DFT results

| Compound | Symmetry | Case | Functional | Remark | Result |
|---|---|---|---|---|---|
| SnGe<sub>3</sub>C<sub>2</sub> | P3m1 | neutral native Ge interstitial (Ge<sub>i</sub>), 24-atom supercell | r²SCAN | - | maximum host-atom displacement Δr<sub>max</sub> 0.882 Å |
| CaYSeS | R3m | (11-20) face, t<sub>film</sub> = 5.9 Å | GGA-PBEsol | - | WF 2.64 eV |
| MoTlOI<sub>4</sub> | C2 | nanosheet, 3-layer | TASK | not the ground state | max. atomic spin moment m<sub>s</sub> 1.029 μ_B |
| K2MgZrSe2S2 | P2/m | - | r²SCAN | - | CBM effective mass 0.66 m_e |